Calculations on Ga2AgSr3 (space group #65) with r2SCAN yield a shear modulus μ of 16.4 GPa, an E-modulus of 42.1 GPa, a Poisson's ratio of 0.28, a theoretical density of 4.82 g/cc, a bulk modulus B of 32.6 GPa and a universal anisotropic index of 2.4.
With r2SCAN, we obtain for Ti5TaC5 (space group C2/m) a shear modulus μ of 173 GPa, an E-modulus of 418 GPa, a Poisson's ratio of 0.21, a theoretical density of 6.45 g/cc, a bulk modulus B of 240 GPa and a universal anisotropic index of 0.05.
Experiment gives Zr5Ge3 (Mn5Si3 type, P63/mcm) a density of 7.29 g/cm³ (x-ray density). Calculations on Zr5Ge3 (space group I4/mcm) with r2SCAN yield a shear modulus μ of 76.5 GPa, an E-modulus of 191 GPa, a Poisson's ratio of 0.25, a theoretical density of 7.07 g/cc, a bulk modulus B of 126 GPa and a universal anisotropic index of 0.16.
With r2SCAN, we obtain for TaCoRh (space group P63/mmc) a shear modulus μ of 103 GPa, an E-modulus of 271 GPa, a Poisson's ratio of 0.32, a theoretical density of 13.8 g/cc, a bulk modulus B of 250 GPa and a universal anisotropic index of 0.70.
Calculations on Cu4MgY5 (space group #123) with r2SCAN yield a shear modulus μ of 31.9 GPa, an E-modulus of 81.8 GPa, a Poisson's ratio of 0.28, a theoretical density of 5.40 g/cc, a bulk modulus B of 62.4 GPa and a universal anisotropic index of 0.17.
Calculations on Ni4CoW (space group #12) with r2SCAN yield a shear modulus μ of 104 GPa, an E-modulus of 274 GPa, a Poisson's ratio of 0.32, a theoretical density of 11.7 g/cc, a bulk modulus B of 247 GPa and a universal anisotropic index of 1.6.
With r2SCAN, we obtain for Sn3PtIr2La3 (space group #189) a shear modulus μ of 47.5 GPa, an E-modulus of 124 GPa, a Poisson's ratio of 0.31, a theoretical density of 10.7 g/cc, a bulk modulus B of 109 GPa and a universal anisotropic index of 0.03.
Calculations on Pt3Mg2Si (space group #166) with r2SCAN yield a shear modulus μ of 73.4 GPa, an E-modulus of 192 GPa, a Poisson's ratio of 0.31, a theoretical density of 11.4 g/cc, a bulk modulus B of 167 GPa and a universal anisotropic index of 0.80.
Calculations on TeSe (space group #1) with r2SCAN+rVV10 yield a shear modulus μ of 13.9 GPa, an E-modulus of 34.7 GPa, a Poisson's ratio of 0.25, a theoretical density of 5.69 g/cc, a bulk modulus B of 18.4 GPa and a universal anisotropic index of 5.4.
Experiment gives SiO2 (amorphous) a shear modulus of 30 GPa (quartz fiber). Experiment gives SiO2 (amorphous, fused quartz) a Young's modulus of 73 GPa. Experiment gives SiO2 (amorphous, vitreous silica) a bulk modulus of 37.4 GPa (298 K). Experiment gives SiO2 (amorphous, vitreous) a Poisson's ratio of 0.17 (298 K). Experiment gives SiO2 (phase not stated) a density of 2.65 g/cm³ (crystalline). With r2SCAN, we obtain for moganite (SiO2) (space group C2/c) a shear modulus μ of 29.3 GPa, an E-modulus of 63.9 GPa, a Poisson's ratio of 0.09, a theoretical density of 2.63 g/cc, a bulk modulus B of 25.1 GPa and a universal anisotropic index of 1.2.
With r2SCAN, we obtain for Cu4Ba3Si2 (space group #12) a shear modulus μ of 18.8 GPa, an E-modulus of 49.5 GPa, a Poisson's ratio of 0.31, a theoretical density of 5.51 g/cc, a bulk modulus B of 44.2 GPa and a universal anisotropic index of 0.90.
Calculations on Y4GeS3 (space group #139) with r2SCAN yield a shear modulus μ of 59.0 GPa, an E-modulus of 145 GPa, a Poisson's ratio of 0.23, a theoretical density of 4.88 g/cc, a bulk modulus B of 88.8 GPa and a universal anisotropic index of 0.79.